DFT results

Calculations on Al2AsSb (R3m) with PET-OMat-S (machine-learned potential) yield an elastic constant C44 of 28.99 GPa. Calculations on ordered CdSe$_{0.5}$Te$_{0.5}$ (P3m1) with MACE-MPA-0 (machine-learned potential) yield an elastic constant C44 of 10.48 GPa, a Poisson's ratio (Hill average) of 0.343, a longitudinal speed of sound in a polycrystal of 3.143 km/s, a transverse speed of sound in a polycrystal of 1.537 km/s and an elastic Debye temperature of 159.4 K. Calculations on ScBiAl$_2$O$_6$ (P4/mmm) with MACE-MPA-0 (machine-learned potential) yield an elastic constant C44 of 108.4 GPa, a Poisson's ratio (Hill average) of 0.272, a longitudinal speed of sound in a polycrystal of 7.177 km/s, a transverse speed of sound in a polycrystal of 4.013 km/s and an elastic Debye temperature of 610.0 K. With MACE-MPA-0 (machine-learned potential), we obtain for MoCoNiSi$_6$ (I4mm) an elastic constant C44 of 103.1 GPa, a Poisson's ratio (Hill average) of 0.334, a longitudinal speed of sound in a polycrystal of 6.902 km/s, a transverse speed of sound in a polycrystal of 3.447 km/s and an elastic Debye temperature of 479.5 K. With PET-MAD-S 1.6 (machine-learned potential), we obtain for SnSi$_5$ (P3m1) (on the lattice of GeSi5) an elastic constant C44 of 38.60 GPa. Calculations on ScGaAl$_2$O$_6$ (R3) with MACE-MPA-0 (machine-learned potential) yield an elastic constant C44 of 90.38 GPa, a Poisson's ratio (Hill average) of 0.288, a longitudinal speed of sound in a polycrystal of 8.597 km/s, a transverse speed of sound in a polycrystal of 4.687 km/s and an elastic Debye temperature of 727.4 K. Calculations on ordered AlIn$_{0.5}$Ga$_{0.5}$O$_3$ (P-3m1) with MACE-MPA-0+D3(BJ) (machine-learned potential) yield an elastic constant C44 of 123.3 GPa, a Poisson's ratio (Hill average) of 0.298, a longitudinal speed of sound in a polycrystal of 7.711 km/s, a transverse speed of sound in a polycrystal of 4.138 km/s and an elastic Debye temperature of 631.3 K. Calculations on Ca$_4$Ag$_2$PbBi (R-3m) with PET-OMAD-S (machine-learned potential) yield an elastic constant C44 of 19.90 GPa. Calculations on Bi$_2$S$_3$ (bismuth trisulfide) (R-3m) with SevenNet-l3i5+D3(BJ) (machine-learned potential) yield an elastic constant C44 of 22.11 GPa and a Poisson's ratio (Hill average) of 0.280. Calculations on NiCu$_2$Hg (P4/mmm) with MACE-MPA-0 (machine-learned potential) yield an elastic constant C44 of 66.08 GPa, a Poisson's ratio (Hill average) of 0.333, a longitudinal speed of sound in a polycrystal of 4.026 km/s, a transverse speed of sound in a polycrystal of 2.014 km/s and an elastic Debye temperature of 279.6 K. Calculations on ordered CoPdSi$_{0.5}$Ge$_{0.5}$ (P3m1) with PET-OMat-S (machine-learned potential) (remark: doubtful: it relaxed to a cell whose proportions differ from the given one's by over 8%) yield an elastic constant C44 of 58.05 GPa. With EAM (force field), we obtain for FePd (iron palladium) (P6$_3$/mmc) an elastic constant C44 of 36.26 GPa, a Poisson's ratio (Hill average) of 0.367, a longitudinal speed of sound in a polycrystal of 4.686 km/s, a transverse speed of sound in a polycrystal of 2.145 km/s and an elastic Debye temperature of 303.7 K. With MACE-MPA-0 (machine-learned potential), we obtain for ordered Ga$_{0.5}$Al$_{0.5}$P$_{0.5}$Sb$_{0.5}$ (P3m1) an elastic constant C44 of 29.30 GPa, a Poisson's ratio (Hill average) of 0.305, a Vickers hardness (empirical estimate) of 4.663 GPa, a longitudinal speed of sound in a polycrystal of 5.157 km/s, a transverse speed of sound in a polycrystal of 2.732 km/s and an elastic Debye temperature of 310.8 K. With GFN1-xTB (tight binding), we obtain for ordered Sn$_{0.0625}$Ge$_{0.0625}$Si$_{0.875}$ (P-42m) an elastic constant C44 of 51.37 GPa, a Poisson's ratio (Hill average) of 0.284, a Vickers hardness (empirical estimate) of 6.311 GPa, a longitudinal speed of sound in a polycrystal of 7.181 km/s, a transverse speed of sound in a polycrystal of 3.946 km/s and an elastic Debye temperature of 463.2 K. Calculations on TiTa$_5$Al$_2$C$_4$ (P3m1) with PET-MAD-S 1.6 (machine-learned potential) yield an elastic constant C44 of 156.2 GPa. Calculations on CrNbCN (R3m) with PET-OMat-S (machine-learned potential) yield an elastic constant C44 of 29.13 GPa, a Poisson's ratio (Hill average) of 0.374, a longitudinal speed of sound in a polycrystal of 7.072 km/s, a transverse speed of sound in a polycrystal of 3.171 km/s and an elastic Debye temperature of 492.1 K.